r2SCAN meta-GGA gives BaZnCd3 [I4mm, no. 107] a volume per atom of 27 Å³/atom.
SevenNet-0+D3(BJ) (machine-learned potential) predicts that In3Al2P2Sb3 [R3m, no. 160] (remark: without LO-TO splitting) has a maximum zone-center phonon frequency (no LO-TO splitting) of 416 1/cm.